DFT results

MoPt₂Si₃ in Pmc2₁, Moᵢ× defect, cell size N_atoms = 24 | WC | average DOS within approximately ±0.4 eV of the Fermi level: 0.311 states/eV per atom
NbMo₇ in P4/mmm, Ta_Nb defect, substitution level 1/4 | r2SCAN meta-GGA | substitutional energy: -0.1 eV
YLuSc₂Ta₄O₁₆ in C2 | r2SCAN meta-GGA | formation enthalpy: -3.5 eV atom⁻¹
InCrGaF₆ in C2, Fᵢ× defect, cell size N_atoms = 27 | DFT (PBEsol) | total spin magnetic moment of the cell: 11 Bohr magnetons | maximum spin magnetic moment on a single atom: 3.167 Bohr magnetons
potassium hexafluoroarsenate (KAsF₆) in C2/m, (001) surface plane, 16.8-Å-thick slab | DFT-LDA | electron affinity (EA): 4.3 eV
SrNi₂Si₂ in I4/mmm, v_Sr× defect, 25-atom cell, μi = μi(pure element) | r2SCAN meta-GGA | defect formation energy: 3.6 eV
rubidium copper trichloride (RbCuCl₃) in I4/mmm, v_Rb× defect, cell size N_atoms = 40 | HSE12s (remark: doubtful: the cells may be in different spin or electronic states, so their differences needn't come from the stated change) | theoretical max. energy gap near EF: 1.895 eV
TaWMo2 in P4/mmm, neutral W vacancy, 32-atom cell, from the pure elements | MACE-MPA-0 (machine-learned potential) | defect formation energy: 3.8 eV
FePt₂Mn in Cmmm | HSE12s | magnetization M: 2.2 μB per atom
Pt₃SO₃ in R-3c | r2SCAN meta-GGA (remark: doubtful) | average DOS within approximately ±0.4 eV of the Fermi level: 0.810 states/eV per atom
V₅O₁₂ in P1, Liᵢ× defect, cell size N_atoms = 34 | r2SCAN0 | theoretical max. energy gap near EF: 3.499 eV | theoretical HOMO-LUMO energy gap ΔEHL: 3.499 eV | total spin magnetic moment of the cell: 3 Bohr magnetons | maximum spin magnetic moment on a single atom: 0.813 Bohr magnetons
vacancy-ordered double perovskite Cs2TeBr6 in Fm-3m | r2SCAN meta-GGA | formation enthalpy: -1.4 eV atom⁻¹
TiMo₂NbC₄ in C2/m, (010) surface plane, 7.7-Å-thick slab | r2SCAN meta-GGA | average DOS within approximately ±0.2 eV of the Fermi level: 0.526 states/eV per atom
TiMnFeCo in F-43m | DFT (PBEsol) | θD^el: 508.8 K
NiAs-type aluminum phosphide, Hg_Al defect, substitution level 1/18 | revTPSS | average DOS within approximately ±0.4 eV of the Fermi level: 0.235 states/eV per atom
Nb₅WC₂N₄ in Imm2, v_Nb× defect (site 3 of 3), cell size N_atoms = 24 | BEEF-vdW | average DOS within approximately ±0.4 eV of the Fermi level: 0.383 states/eV per atom
PdCo₇Si₂Ge₂ in Pm, v_Co× defect (site 2 of 7), 24-atom cell, μi = μi(pure element) | HSE06 hybrid DFT (remark: doubtful: it includes the strain energy of another functional's geometry) | defect formation energy: 0.6 eV
Li2HOCl in P4mm | r2SCAN+rVV10 | hole eff. mass (directional harmonic avg.): 1.382 m_0
Ba₄PbAt₄ in C2/m | DFT (PBEsol) (remark: without LO-TO splitting) | maximum zone-center phonon frequency (no LO-TO splitting): 100 cm⁻¹
ScAuAg, (100) film, about 9 Å thick, with Pd for the outermost Ag | r2SCAN meta-GGA | WF: 3.9 eV
Rb2TcCl6 in Fm-3m, neutral Tc vacancy, 36-atom cell, from the pure elements | r2SCAN+SOC | defect formation energy: 6.0 eV
MoRu₄Al₃ in I4/mmm, (100) surface plane, 6.4-Å-thick slab | HISS | WF: 4.8 eV
Hg₂Zn₆S₅Se₃ in P3m1, Te_S defect (site 4 of 5), substitution level 1/15 | r2SCAN meta-GGA | theoretical max. energy gap near EF: 0.397 eV | theoretical HOMO-LUMO energy gap ΔEHL: 0.397 eV
NbVMo₆ in Amm2 | OFR2 | average DOS within approximately ±0.4 eV of the Fermi level: 0.534 states/eV per atom
Li2IrI2Br4 in C2/m | r2SCAN+D3(BJ) (remark: doubtful: the cells may be in different spin or electronic states, so their differences needn't come from the stated change) | average DOS within approximately ±0.4 eV of the Fermi level: 0.542 states/eV per atom | E_mix (ref. Li₂IrBr₆ and Li₂IrI₆, both P-31m): -1.711 meV/atom
MgHfTi2O7 in C2, Se substituting for O (site 1 of 4), 1 in 21 | HSE12 | theoretical max. energy gap near EF: 4.328 eV | theoretical HOMO-LUMO energy gap ΔEHL: 4.328 eV
Nb2TiSe6 in C2/m, sheet, 2 layers | r2SCAN+rVV10 | theoretical band gap: 0.0 eV
Pd2In3 in P-3m1 | optB88-vdW (remark: doubtful) | average DOS within approximately ±0.4 eV of the Fermi level: 0.336 states/eV per atom
TaGeTe₄, Bi_Ge defect in a sheet, substitution level 1/6 | HISS (remark: doubtful: the cells may differ in a second way, such as a distortion that only some of them made, so their differences needn't come from the stated change) | average DOS within approximately ±0.4 eV of the Fermi level: 0.176 states/eV per atom
Ga₃BNAs₃ in Cm | r2SCAN+rVV10 (remark: doubtful: it includes the strain energy of another functional's geometry) | formation enthalpy: -0.1 eV atom⁻¹
AuSb₂S₂ in P2₁/m, freestanding sheet, 1L | rVV10 | formation enthalpy: -0.1 eV atom⁻¹
TlCuBiCl₆ in C2 | r2SCAN meta-GGA | hole eff. mass (directional harmonic avg.): 1.213 m_0 | maximum spin magnetic moment on a single atom: 0.576 Bohr magnetons